Simulation summary

When Cu2 Ge1 Mn1 S4 [I-42m] is calculated with PBEsol, the formation energy from the elements is -0.4 eV/atom. We ran PBEsol on Al1 Pt1 Zr1 [P-62m] (-2% uniaxial strain along [1-100]) (remark: doubtful: the average over energy may be far from the value at the Fermi level itself, and can even change the other way) and found that its DOS near E_F (about ±0.2 eV) is 0.685 states/eV per atom. We ran AM05 on Cs1 H2 Rb1 [P4/mmm] and found that its elastic stiffness c13 is -2.79 GPa, its elastic stiffness c33 is 42.04 GPa, its elastic stiffness c44 is 3.63 GPa, its polycrystalline Poisson's ratio ν (Hill average) is 0.212, its polycrystalline longitudinal sound velocity is 2.567 km s⁻¹ and its transverse wave speed c_T in a polycrystalline solid is 1.551 km s⁻¹. When Ba5 In8 La2 Sr1 [I4/mmm] (+1% biaxial strain in the (100) plane) is calculated with HSE06, the DOS near E_F (about ±0.4 eV) is 0.542 states/eV per atom, the strain-induced change in total energy is 1.623 meV per atom and the direction-averaged in-plane stress σ_ip (positive for tension) is 0.704 GPa. When Nb3WTi2C6 [P-3m1] is calculated with PET-OMAD-S (machine-learned potential), the elastic stiffness c44 is 176.3 GPa, the polycrystalline Poisson's ratio ν (Hill average) is 0.273, the polycrystalline longitudinal sound velocity is 7.469 km s⁻¹, the transverse wave speed c_T in a polycrystalline solid is 4.173 km s⁻¹ and the Debye temperature from elastic constants is 631.1 K. We ran RPA@PBEsol on Cu2 Ru1 V1 [P4/mmm] (remark: doubtful: it includes the strain energy of another functional's geometry) and found that its formation energy from the elements is 0.0 eV/atom. We ran r²SCAN on Au1 Cr2 Se4 [Fd-3m] and found that its a-axis lattice constant is 10.63 angstrom, its mass density is 6.819 g/cm³ and its mean nearest-neighbour distance is 2.531 angstrom. When Gd1 Sn1 [Pm-3m] (on the lattice of LaSn) is calculated with PBEsol, the mean nearest-neighbour distance is 3.380 angstrom and the ⟨d⟩ from the Gd site to its 8 NNs is 3.380 angstrom.